At the MS0 level, In3PAs2 in Pm (Pm order with 50% unlike pairs) (remark: doubtful: it includes the strain energy of another functional's geometry) shows an energy difference ΔE with respect to the Pm arrangement having 44% dissimilar-atom pairs of 0.016 meV/atom.